DFT results

* Sc₂InYN₄ in P2/m: LDA formation energy -1.70 eV/atom
* Nb₃Co in Pm3̄n: MACE-MPA-0 (machine-learned potential) formation energy -0.03 eV/atom